r2SCAN+U predicts that Ni4CoO5 [I4/m] has a ρ of 6.71 g/cm3 and a formation energy with respect to competing phases of 3 meV per atom.
a learned potential, harmonic, on a structure that the potential relaxed and DFT didn't predicts that tetragonal Na2Mg5Cu4 [#139] (element: Na) has a minimum optical mode frequency at Γ from a machine-learning force field (MLFF, imaginary modes negative) of 44 cm⁻¹, a MLIP highest zone-center phonon frequency without the non-analytical correction of 277 cm⁻¹, a phonon ω_min over cell-doubling q (ML potential, < 0 if imaginary) of 12 cm⁻¹, a wavenumber of the largest imaginary mode from a machine-learned force field (written as negative, 0 if absent) of 0 cm⁻¹, a maximum phonon frequency (machine-learning potential) of 283 cm⁻¹ and an average vibrational frequency calculated with a machine-learned force field of 156 cm⁻¹.
r2SCAN+rVV10 predicts that RaHfSeS2 [Ima2] has a lowest zone-center optical phonon frequency of -34 cm⁻¹ and a highest Γ-point phonon frequency including LO–TO splitting of 426 cm⁻¹.
r2SCAN+rVV10 gives hexagonal MoAsTe [#194] a magnetization M of 0.00 μ_B/atom.
hybrid DFT (HSE06) gives trigonal W4P4Se5S6 [#143] a calculated smallest valence-to-conduction band separation at the same k-point of 2.21 eV.
DFT (r2SCAN) predicts that La4Al [I4/m] has a magnetization M of 0.00 μ_B/atom.
r2SCAN+rVV10 gives monoclinic AgIn2Te3I [#8] a ρ of 5.66 g/cm3, a formation energy with respect to competing phases of 50 meV per atom and a cohesive energy of 2.85 eV per atom.
r2SCAN+rVV10 gives the (100) surface of rock-salt SnTe [Fm-3m] a specific surface energy of 0.34 J/m^2.
a learned potential, quasi-harmonic to first order, on a structure that the potential relaxed and DFT didn't gives cubic Li2LaIn [#225] an average linear thermal expansion coefficient at 300 K (machine-learning potential) of 17.3 10⁻⁶/K, a mean linear thermal expansion coefficient from 300 to 1000 K predicted by a machine-learning potential of 18.2 10⁻⁶/K, a mean Grüneisen constant at 300 K using a machine-learned force field of 1.35, a thermal pressure coefficient at 300 K from a machine-learning potential of 2.31 MPa/K, an axial thermal expansivity along a at T = 300 K using a machine-learned force field of 17.3 10⁻⁶/K and an α_b (300 K, MLIP) of 17.3 10⁻⁶/K.
PBE0 predicts that monoclinic Y2OS2 [#14] has a bandgap calculated with the PBE0 hybrid functional of 4.30 eV.
DFT (r2SCAN) predicts that monoclinic Sr2Ge2SeS3 [#9] has a volume per atom of 24.7 Å^3/atom.
DFT (r2SCAN) predicts that K2Li2(SeO3)(SeO4) [Pc] has a magnetization M of 0.00 μ_B/atom.
Boltzmann equation in r2SCAN predicts that monoclinic Cs2ThO3 [#12] (temperature: 300) has a r²SCAN-calculated mean κ_ph at 300 K of 1.04 W/(m K).
DFT (r2SCAN) predicts that monoclinic ScCuP2 [#11] has a magnetization M of 0.00 μ_B/atom.
DFT-PBEsol predicts that Re2AlSi2 [I4/mmm] has a logarithmic average phonon frequency ω_log of 19.6 meV, a defect-free London length λ_L of 54 nm, a clean-limit coherence length of 423 nm, a superconducting gap variation over the Fermi surface of 76 % and a λ⟨ω²⟩ of 295 meV².
DFT-PBEsol gives rhombohedral ScNbC2 [#166] a ρ(300 K) of 20.4 micro-ohm cm.
r2SCAN+rVV10 gives tetragonal LiCeNS [#129] a formation energy from the elements of -1.78 eV per atom.
r2SCAN+rVV10 gives monoclinic Li(H2Se)(SeH) [#12] a volume per atom of 19.2 Å^3/atom.
HSE06 with spin-orbit coupling gives CsSbS2 [C2/c] an offset of the lowest direct bandgap above the fundamental bandgap (HSE06 hybrid functional with spin–orbit interaction) of 0.00 eV and a HSE06 band gap reduction due to spin-orbit coupling of 0.05 eV.
DFT (r2SCAN) predicts that monoclinic NiCr2Se2S2 [#12] has an electron effective mass m* of 1.31 mₑ.
hybrid DFT (HSE06) predicts that monoclinic Na3LuTiO5 [#12] has a calculated electronic band gap of 4.64 eV.
r2SCAN with independent particles and HSE06's gap, where absorption reaches 1 per μm predicts that tetragonal SrCu2O2 [#141] (gap: HSE06, wavelength: 589, thickness: 500) has an E(α = 1 μm⁻¹) of 3.20 eV.
DFT (r2SCAN) predicts that tetragonal KTbTl4Pb2 [#123] has a ρ of 10.24 g/cm3 and an electronic DOS g(E_F) of 0.504 per eV per atom.
hybrid DFT (HSE06) predicts that monoclinic Bi2Hg3Se2Cl8 [#12] has a calculated electronic band gap of 4.12 eV.